Simulation summary

Q: What does PET-OMat-S (machine-learned potential) give for Sc2MnCuC (P4/mmm) (remark: not the ground state)?
A: The volume is 15.1 Å³/atom.

Q: What does DFT-r2SCAN give for HfZr3Pt4Pd8 (I4/mmm)?
A: The formation energy is -0.96 eV/atom.